Calculations on the reaction SiHCH3* → CH3* + SiH* on Si/Ti-terminated C54-TiSi2(131) (axes a < b < c) with harmonic transition-state theory on optB88-vdW//rev-vdW-DF2 (remark: the same calculation in rev-vdW-DF2 missed its lab check on barriers) yield a log10 of the rate constant of the forward reaction in s⁻¹ at 200 °C of 5.1, a log10 of the rate constant of the forward reaction in s⁻¹ at 300 °C of 6.4, a log10 of the rate constant of the forward reaction in s⁻¹ at 400 °C of 7.4 and a lg(k_rev/s⁻¹) at 300 °C, site-normalised, unit coverages of 8.5.

Calculations on the copper (111) surface with a quarter of its top-layer atoms replaced by cobalt with PBEsol (remark: the added element's arrangement is assumed) yield an εd (surface-layer Co, EF = 0) of -1.06 eV and an εd (surface-layer Cu, EF = 0) of -2.46 eV.